Simulation summary

formula	symmetry	case	functional	remark	result
ordered Cd0.5Hg0.5Se	No. 115	-	PET-OMAD-S (machine-learned potential)	-	single-crystal elastic constant C44 21.74 GPa; Poisson's ratio from the Hill-averaged bulk and shear moduli 0.369; longitudinal wave speed cL in a polycrystal 3.194 km/s; S-wave velocity of the polycrystalline material 1.454 km/s; Debye temperature from elastic constants 159.8 K
Mo3 Nb1	No. 123	-	r²SCAN	-	lowest zone-center optical phonon frequency (negative if imaginary) 167.2 1/cm; basal-plane resistivity due to electron-phonon scattering at 300 K 4.483 μΩ-cm; c-axis electron-phonon resistivity at 300 K 4.741 μΩ-cm; EPC constant λ 0.264; electronic mean free path at T = 300 K 18.77 nm
Os (osmium)	No. 194	external pressure of 6 GPa	PBEsol	-	volume change -1.333 %
C1 N1 V1 W1	No. 156	-	r²SCAN	doubtful	basal-plane resistivity due to electron-phonon scattering at 300 K 26.27 μΩ-cm; c-axis electron-phonon resistivity at 300 K 24.82 μΩ-cm; EPC constant λ 0.111; electronic mean free path at T = 300 K 17.68 nm